Simulation summary

A Br interstitial defect in hexagonal lithium niobite in P6<sub>3</sub>/mmc, #194 was studied in the study of a defect in HSE06 (with r2SCAN's lattice and size correction), where its donor ionisation energy E<sub>C</sub> − E<sub>D</sub> calculated with HSE06 equals 1.02 eV, its defect acceptor charge transition level (CTL) relative to E<sub>V</sub> from the HSE06 hybrid functional equals 1.63 eV and its deepest defect energy level above the VBM or below the CBM, whichever is closer (DFT-HSE06) equals 1.02 eV.